Computed values

r²SCAN's bands with HSE06's correction to the gap (with spin-orbit coupling) predicts that BaPbSn₂O₆ (Imm2) (temperature: 300, carriers: electrons, doping: 19) has a calculated band gap including spin-orbit coupling of 2.55 eV.

optB86b-vdW predicts that Te₃I₄Br₄ (C2/m) has a mass density of 4.77 g/cm3 and a formation energy with respect to competing phases of 45 meV atom⁻¹.